Simulation summary

1. monoclinic zirconium(IV) oxide in P2_1/c, Ga–vacancy complex (GaZr–VO), charge +2, spin 1/2, on the O site with 3 Zr at a mean 2.09 Å, about C1 symmetry, nucleus: Ga with 5 O at 1.92 to 2.03 Å, part of the defect, 1.97 Å from the atom with the most spin: r2SCAN on HSE06 geometries (remark: the sign means little, as η is near 1) ⁶⁹Ga quadrupole coupling constant -15.4 MHz
2. sinoite (disilicon dinitride oxide), B-for-O substitution (BO): DD-RSH-CAM nearest-neighbor B-Si distance (charge state -3) 1.83 angstrom, off-center displacement of B (charge state -3) 0.69 angstrom
3. the aqueous conversion of [Ce(C10H13N2O8)(H2O)2] (distorted dodecahedral, doublet, ligand bound by 2 amine N and 4 carboxyl O, protonated at carboxyl O) to [Ce(C10H13N2O8)(H2O)] (pentagonal bipyramidal, doublet, ligand bound by 2 amine N and 4 carboxyl O, protonated at carboxyl O), balanced by liquid water; ligand, in any protonation state: ethylenediaminetetraacetate: LC-ωPBE-D3(BJ)/SMD//B3LYP-D4 with no outer waters (remark: not checked against measurements) standard free energy change ΔG° at 25 °C 1.5 kJ/mol
4. hydroxylated bixbyite Y2O3(111), with 3.1 bridging OH per nm², after replacing 2.1 OH per nm² by Br, 1.94 nm² cell: r2SCAN+rVV10 initial-state mean Bader charge of the surface yttrium atoms that go on to bond 1 added Br 2.23 e, average Bader charge on surface Y atoms with 1 added Br, after surface modification 2.20 e, average initial length of the Y–O back bonds left unbroken by the modification, for surface Y atoms that bond to 1 added Br 2.276 angstrom, average length of the unbroken Y–O back bonds after surface modification, for surface Y atoms with 1 added Br attached 2.263 angstrom
5. rutile tin(IV) oxide in P4_2/mnm, Sb–vacancy complex (SbSn–VSn), charge -2, spin 1/2, about C1 symmetry, nucleus: Sn with 6 O at 2.02 to 2.08 Å, 2.06 Å from the atom with the most spin: HSE06 (remark: not fully relaxed; the isotropic part lacks core polarization) a_iso(¹¹⁹Sn) 246 MHz, anisotropic ¹¹⁹Sn hyperfine coupling constant b (A∥ = a + 2b) 5.32 MHz
6. anatase titanium(IV) oxide, Mn-for-Ti substitution (MnTi), charge 0, spin 3/2, about D2d symmetry, nucleus: O with 1 Mn at 1.89 Å and 2 Ti at 1.94 to 1.95 Å, 1.89 Å from the atom with the most spin, mean of 2 alike: r2SCAN on HSE06 geometries (remark: in a test radical the isotropic part was over 25% off the all-electron value) Fermi contact hyperfine coupling a_iso of ¹⁷O -1.41 MHz, anisotropic part b of the ¹⁷O hyperfine interaction (A∥ = a_iso + 2b) 2.84 MHz
7. a Ga dangling bond (backed by two As and one O) near the interface of Al2O3 on cation-terminated In0.5Ga0.5As(001), 0.5 Å into the In0.5Ga0.5As from interface 1, the upper cation-terminated (001) face of In0.5Ga0.5As against Al2O3, total charge 0, reaction: among the atoms of Ga• + HCl, a step that breaks As-In, In-O, O-Al and Cl-H and forms In-O, In-Cl, Ga-H and Al-O: HSE06 + transition-state theory with a kT/h prefactor (remark: one path at one site in one model; a more direct path may be much lower; the reactants have a lower arrangement; not checked against measurements) log10 of the ZPE-corrected forward rate constant in s⁻¹ at 125 °C 11.0, log10 of the ZPE-corrected forward rate constant in s⁻¹ at 400 °C 12.0
8. cubic diindium trioxide, Rh-for-In substitution (RhIn), charge +2, spin 1, on the In site with 6 O at a mean 2.18 Å, about Ci symmetry: HSE06 combined contribution of all indium atoms to the net spin magnetisation 0.02 electrons, combined contribution of all oxygen atoms to the net spin magnetisation 0.79 electrons, combined contribution of all rhodium atoms to the net spin magnetisation 1.19 electrons